First-principles data

r²SCAN+rVV10 run on Sc2IrTe6 (P-3m1) finished: formation energy = -0.81 eV per atom
r²SCAN+rVV10 run on Sn5O6 (P2/c) finished: volume = 16.5 Å³ per atom